DFT results

Ga dangling bond with two As and one O back-bond near the Al<sub>2</sub>O<sub>3</sub>/cation-terminated In<sub>0.5</sub>Ga<sub>0.5</sub>As(001) interface, 0.5 Å into the In0.5Ga0.5As from interface 1, the upper cation-terminated (001) face of In0.5Ga0.5As against Al2O3, total charge 0, reaction: among the atoms of Ga• + NH3, a step that breaks N-H and forms Ga-H and Al-O by r2SCAN + harmonic transition-state theory (remark: one path at one site in one model; a more direct path may be much lower; the products have a lower arrangement; only H's modes are counted, with one too many at the saddle; no tunnelling; not checked against measurements) -> k<sub>H</sub>/k<sub>D</sub> for the reverse reaction at 125 °C 1.4, k<sub>H</sub>/k<sub>D</sub> for the reverse reaction at 400 °C 1.2
V_O near the a-La<sub>2</sub>O<sub>3</sub>/a-HfO<sub>2</sub> interface, 0.5 Å into the amorphous La2O3 from interface 1, total charge +2, reaction: among the atoms of H in the O vacancy + H on a nearby anion, a step that breaks La-O, La-O, La-O, La-O, La-H, Hf-O, Hf-H and O-H and forms La-H, La-O, La-O, La-O, La-H, La-H, O-H, Hf-O and Hf-H by r2SCAN + harmonic transition-state theory (remark: one path at one site in one model; a more direct path may be much lower; may include a change elsewhere in the stack; only H's modes are counted; no tunnelling; not checked against measurements) -> k<sub>H</sub>/k<sub>D</sub> for the reverse reaction at 125 °C 2.5, k<sub>H</sub>/k<sub>D</sub> for the reverse reaction at 400 °C 1.9
O vacancy near the interface of HfO<sub>2</sub>/SiO<sub>2</sub> on the Si(110) substrate, 4.8 Å into the amorphous HfO2 from interface 2, the first interface of SiO2 with HfO2, total charge +1, reaction: H in the O vacancy → the vacancy + H on a nearby anion by r2SCAN + harmonic transition-state theory (remark: one path at one site in one model; the products have a lower arrangement; only H's modes are counted; no tunnelling; not checked against measurements) -> k<sub>H</sub>/k<sub>D</sub> for the reverse reaction at 125 °C 2.6, k<sub>H</sub>/k<sub>D</sub> for the reverse reaction at 400 °C 1.8
three-coordinated Si bonded to one Ge, one O and one Si near the interface of HfO<sub>2</sub>/SiO<sub>2</sub> on Si<sub>0.5</sub>Ge<sub>0.5</sub>(001) biaxially strained to Si, 0.7 Å into the Si0.5Ge0.5 from interface 1, the upper (001) face of Si0.5Ge0.5 against SiO2, total charge +1, reaction: Si-H → bare Si + H in a nearby bond by r2SCAN + harmonic transition-state theory (remark: one path at one site in one model; only H's modes are counted; no tunnelling; the same calculation in HSE06 missed its lab check) -> k<sub>H</sub>/k<sub>D</sub> for the reverse reaction at 125 °C 1.8, k<sub>H</sub>/k<sub>D</sub> for the reverse reaction at 400 °C 1.5
Ge dangling bond back-bonded to two Ge and one O near the Al<sub>2</sub>O<sub>3</sub>/Ge(001) interface, 0.9 Å into the Ge from interface 1, the upper (001) face of Ge against Al2O3, total charge 0, reaction: Ge• + HF → Ge-F + H by r2SCAN + harmonic transition-state theory (remark: one path at one site in one model; the released atom ends up bonded, not free; the products have a lower arrangement; only H's modes are counted; no tunnelling; not checked against measurements) -> k<sub>H</sub>/k<sub>D</sub> for the reverse reaction at 125 °C 2.6, k<sub>H</sub>/k<sub>D</sub> for the reverse reaction at 400 °C 1.9
O vacancy near the interface of SiO<sub>2</sub> on Si<sub>0.75</sub>Ge<sub>0.25</sub>(001) at the in-plane lattice constant of Si, 0.9 Å into the Si0.75Ge0.25 from interface 1, total charge 0, reaction: Si-Si + H2O → Si-OH + H-Si by r2SCAN + harmonic transition-state theory (remark: one path at one site in one model; the bonds that change differ from those named; only H's modes are counted, with one too many at the saddle; no tunnelling; not checked against measurements) -> k<sub>H</sub>/k<sub>D</sub> for the reverse reaction at 125 °C 0.7, k<sub>H</sub>/k<sub>D</sub> for the reverse reaction at 400 °C 0.8
a Si dangling bond (backed by three C) near the interface of SiO2 on 4H-SiC(1-100), 0.2 Å into the 4H-SiC from interface 1, total charge 0, reaction: Si• + H2O → Si-OH + H by r2SCAN + harmonic transition-state theory (remark: one path at one site in one model; the products have a lower arrangement; only H's modes are counted; no tunnelling; not checked against measurements) -> k<sub>H</sub>/k<sub>D</sub> for the reverse reaction at 125 °C 1.4, k<sub>H</sub>/k<sub>D</sub> for the reverse reaction at 400 °C 1.4
near-interface oxygen vacancy in the HfO<sub>2</sub>/Ga-terminated GaAs(001) stack, 0.1 Å into the GaAs from interface 1, the upper cation-terminated (001) face of GaAs against HfO2, total charge 0, reaction: the O vacancy + H2 → 2 H on its cations by r2SCAN + harmonic transition-state theory (remark: one path at one site in one model; the products have a lower arrangement; only H's modes are counted; no tunnelling; not checked against measurements) -> k<sub>H</sub>/k<sub>D</sub> for the reverse reaction at 125 °C 1.7, k<sub>H</sub>/k<sub>D</sub> for the reverse reaction at 400 °C 1.5